Simulation summary

According to PET-OMat-S (machine-learned potential), Be2SnGeAs4 (I-4) (+1% biaxial strain in the (001) plane) has an atomic volume of 21.8 Å³ per atom. At the TM level, SnGaKS₄ (I4̄) ((001) biaxial strain, ε = +0.75%) shows a ΔE vs. the undeformed cell of 0.332 meV/atom and an average of the two in-plane principal stresses (tension taken as positive) of 0.357 GPa. At the DFT-r2SCAN level, Sb₂Ga₂S₅Se (C2) (remark: without LO-TO splitting) shows a top zone-centre optical mode of 386 cm⁻¹. At the HISS level, Cd₂Sr₂SiGe (P4mm) (using the Sr₂Mg₂SiGe cell parameters) shows a theoretical electronic band gap of 0.00 eV. At the DFT-HSE06 level, ScLuSe₂ (P4/mmm) shows a heat of formation of -1.72 eV atom⁻¹. At the PET-MAD-S 1.6 (machine-learned potential) level, W₃SiGe₅ (C2) (under +3.6% shear between [001] and [010]) shows a lowest optical-branch frequency at the BZ center (negative for an imaginary mode) of 120.8 cm⁻¹. At the WC level, Ir3Ge (I4/mcm) shows a mean density of states in a window of roughly ±0.4 eV centred on EF of 0.639 states/eV per atom. At the DFT-HSE06 level, CuV (P2₁/m) (remark: doubtful) shows a mean carrier speed at the Fermi energy of 4.103 10⁵ m/s.